Ta_Ir in CuAu-type IrNb (site fraction 1/16) was studied in HSE06, where its density of states within about 0.4 eV of the Fermi level equals 0.517 states/eV per atom.
Ba_Ca in Ti2CaO4 (Cmcm, orthorhombic) (Ba doping level: 16.7%) was studied in PBEsol, where its density of states within about 0.4 eV of the Fermi level equals 0.413 states/eV per atom.
Va_Zn^{0} in InZnPd2 (Fm-3m, cubic) (simulation box of 32 atoms) was studied in r2SCAN+SOC, where its density of states within about 0.4 eV of the Fermi level equals 0.371 states/eV per atom.
Within HSE06, P_Te (site 1 of 2) in Sc6As2Te3Se (P-1, triclinic) (site fraction 1/9) is found to have a density of states within about 0.4 eV of the Fermi level of 0.362 states/eV per atom.